CaAl2Si2O8 (P-3c1) / r2SCAN / r2SCAN gap without the coupling: 5.51 eV
CaFe2O4-type MgAl2O4 / r2SCAN / r2SCAN gap without the coupling: 6.24 eV